Computed values

[DFT-r2SCAN] monoclinic AlAu2 [C2/c]: mean bond length between the Au site and its 12 nearest neighbours = 2.929 Å